Calculated properties

## yttrium aluminum telluride Y$_6$AlTe$_2$ [P$\bar{6}$2m, hexagonal], neutral tellurium antisite on the yttrium site (11-fold site), 27-atom cell
r²SCAN results
density of states within about 0.4 eV of the Fermi energy: 0.935 states/eV per atom

## HfSnS$_2$Te$_2$ [P3m1, trigonal], neutral tellurium antisite on the sulfur site (site 1 of 4), 36-atom cell
HSE06+D3(BJ) results
density of states within about 0.4 eV of the Fermi energy: 0.246 states/eV per atom

## intermetallic Au$_3$Cu$_2$Zn$_3$ [P$\bar{6}$2m, hexagonal]
rev-vdW-DF2 results
density of states within about 0.4 eV of the Fermi energy: 0.302 states/eV per atom

## niobium tin germanide Nb$_5$SnGe$_2$ [Fmmm, orthorhombic]
HSE results
density of states within about 0.4 eV of the Fermi energy: 0.348 states/eV per atom